crystal & theory & remark & ledge-diffusion hop rate per path along the step bottom at 25 °C [s⁻¹] & ledge-diffusion hop rate per path along the step bottom at 100 °C [s⁻¹] & ledge-diffusion hop rate per path along the step bottom at 250 °C [s⁻¹] & ledge-diffusion hop rate per path along the step bottom at 400 °C [s⁻¹] \\
\hline
isolated Pd adatom at a close-packed step edge of Ni(100) & transition-state theory on r²SCAN+rVV10 with RPBE's prefactor & this method missed its lab check on barriers & 570000 & 1.3e+07 & 4.3e+08 & 3e+09 \\
isolated Fe adatom at a close-packed step edge of V(110) & transition-state theory on PBEsol & the same calculation in r2SCAN+rVV10 missed its lab check on barriers; the adatom is metastable, as it's lower once it enters or rearranges the surface; functionals disagree on its spin & 3.4e+07 & 3.7e+08 & 5.4e+09 & 2.4e+10 \\
a single Bi adatom at an A step (with a square microfacet) of Hf(0001) & transition-state theory on PBEsol & the same calculation in r2SCAN+rVV10 missed its lab check on barriers & 7.4e+07 & 5.1e+08 & 4.6e+09 & 1.6e+10 \\
a single Pd adatom at a close-packed step of fcc Co(100) & transition-state theory on RPBE & the same calculation in r2SCAN+rVV10 missed its lab check on barriers & 4e+08 & 2.3e+09 & 1.7e+10 & 5.2e+10 \\
single Ru adatom at the triangular-microfacet B-type step edge of Ru(0001), Ta-substituted at every third edge site & transition-state theory on PBEsol & the same calculation in r2SCAN+rVV10 missed its lab check on barriers; the added element's arrangement is assumed & 0.26 & 99 & 88000 & 3.8e+06 \\
a single W adatom at an A step (with a square microfacet) of Re(0001) & transition-state theory on PBEsol with r²SCAN+rVV10's prefactor & the same calculation in r2SCAN+rVV10 missed its lab check on barriers & 0.0027 & 2.8 & 7800 & 630000 \\
a single Nb adatom at an A step (with a square microfacet) of Pt(111) & transition-state theory on r²SCAN+rVV10 with PBEsol's prefactor & this method missed its lab check on barriers; the adatom is metastable, as it's lower once it enters or rearranges the surface; the program warned about an electronic state; the slab's magnetism may be an artefact & 0.00019 & 0.38 & 2200 & 260000 \\
single Hf adatom at an A step (with a square microfacet) of Cu(111) & transition-state theory on r²SCAN+rVV10 & this method missed its lab check on barriers; the adatom is metastable, as it's lower once it enters or rearranges the surface & 1.3e+08 & 8.7e+08 & 7.8e+09 & 2.7e+10 \\